Zn at the Cu(111)/TaN(0001) coincidence interface with N-terminated WC-type TaN, one solute atom per 0.66 nm², matched at 4:3 surface cells, rotated by 30°, TaN strained by -0.6% and -0.6%; RPBE (remark: the same calculation in r2SCAN missed its lab check; an idealized interface, with no sites tried inside the TaN; the fracture surfaces are metastable); ΔW_sep per solute atom (Rice-Wang), solute on the Cu fracture surface, negative for embrittlement -0.13 eV
Ti at the fcc Al Σ5 (310)[001] symmetric tilt GB, one solute atom per 1.01 nm²; RPBE (remark: only its sign in r2SCAN was checked against measurements; may depend on the cell's size); ΔW_sep per solute atom (Rice-Wang), solute at the most stable site of either fracture surface, negative for embrittlement -0.02 eV
interstitial C at the coincidence interface of B20 CoSi(001) with Ta-terminated WC-type TaN(0001), one solute atom per 1.54 nm², matched at 8:21 surface cells, rotated by 0°, TaN strained by -0.5% and -1.5%; RPBE (remark: the same calculation in r2SCAN missed its lab check; an idealized interface, with no sites tried inside the TaN; the interface was relaxed in a higher electronic state; a lower, rearranged form isn't counted; the host has moments that may be an artifact; the conductor would break within itself first); ΔW_sep per solute atom (Rice-Wang), solute on the CoSi fracture surface, negative for embrittlement 0.90 eV
Pd segregated at the Σ9 (221)[1-10] symmetric tilt grain boundary in fcc Cu, one solute atom per 0.77 nm²; GGA-PBEsol (remark: only its sign in r2SCAN was checked against measurements); ΔW_sep per solute atom (Rice-Wang), solute at the most stable site of either fracture surface, negative for embrittlement -0.01 eV
W at the coincidence-lattice interface of Ru(0001) on Ti(0001), one solute atom per 1.01 nm², matched at 16:13 surface cells, rotated by 13.9°, Ti strained by 2.2% and 2.2%; RPBE (remark: the same calculation in r2SCAN missed its lab check; an idealized interface, with no sites tried inside the Ti; the conductor would break within itself first); ΔW_sep per solute atom (Rice-Wang), solute on the Ru fracture surface, negative for embrittlement -0.31 eV
Mo at the coincidence boundary between Ru (0001) and 3C-SiC (111) terminated by Si, one solute atom per 0.76 nm², matched at 4:3 surface cells, rotated by 30°, SiC strained by 1.4% and 1.4%; RPBE (remark: the same calculation in r2SCAN missed its lab check; an idealized interface, with no sites tried inside the SiC; includes a transfer of charge that parted faces wouldn't have); ΔW_sep per solute atom (Rice-Wang), solute on the SiC fracture surface, negative for embrittlement 1.68 eV
Cl substituting for Ni at the metastable form of the coincidence interface of Si-terminated NiSi2(111) with N-terminated TiN(111), one solute atom per 0.88 nm², matched at 7:12 surface cells, rotated by 10.9°, TiN strained by -2.8% and -2.8%; r²SCAN (remark: this method missed its lab check; an idealized interface, with no sites tried inside the TiN; the clean interface may be only metastable; the fracture surfaces are metastable; a lower, rearranged form isn't counted; the conductor would break within itself first); ΔW_sep per solute atom (Rice-Wang), solute on the NiSi2 fracture surface, negative for embrittlement -1.17 eV; change in ideal work of separation per unit area on solute segregation, solute remaining on the NiSi2 surface -0.21 J m-2
C at the Σ7 (321)[-111] STGB of bcc Mo, one solute atom per 0.93 nm²; r²SCAN (remark: only its sign was checked against measurements); ΔW_sep per solute atom (Rice-Wang), solute at the most stable site of either fracture surface, negative for embrittlement 0.25 eV; ΔW_sep per unit area with the solute on its preferred fracture surface, at the most stable site 0.04 J m-2
Ti at the (11-23)[1-100] symmetric tilt grain boundary of hcp Ru, one solute atom per 0.83 nm²; GGA-PBEsol (remark: only its sign in r2SCAN was checked against measurements); ΔW_sep per solute atom (Rice-Wang), solute at the most stable site of either fracture surface, negative for embrittlement -0.05 eV
C at the Cu(001)/TiN(001) coincidence interface, one solute atom per 0.83 nm², matched at 13:9 surface cells, rotated by 33.7°, TiN strained by 1.5% and 1.5%; GGA-PBEsol (remark: the same calculation in r2SCAN missed its lab check; an idealized interface, with no sites tried inside the TiN); ΔW_sep per solute atom (Rice-Wang), solute on the Cu fracture surface, negative for embrittlement 0.12 eV
interstitial B at the (112)[1-10] symmetric tilt grain boundary in C11b MoSi2, one solute atom per 0.82 nm²; RPBE (remark: not checked against measurements); ΔW_sep per solute atom (Rice-Wang), solute at the most stable site of either fracture surface, negative for embrittlement -0.54 eV
F segregated at the Σ9 (114)[1-10] symmetric tilt grain boundary in fcc Rh, one solute atom per 1.23 nm²; RPBE (remark: only its sign in r2SCAN was checked against measurements; the fracture surfaces are metastable); ΔW_sep per solute atom (Rice-Wang), solute at the most stable site of either fracture surface, negative for embrittlement -3.45 eV